Computed values

Q: What does PBEsol give for $\mathrm{v_{Li}}^{×}$ (site 2 of 2) in CrLi$_{5}$Cl$_{8}$ in Cmmm, #65 (cell size N$_{atoms}$ = 28)?
A: The net spin moment of the cell is 5 μB and the largest spin moment on one atom is 2.368 μB.

Q: What does r2SCAN give for Fe3S4 in C2/m?
A: The calculated band gap is 0.00 eV.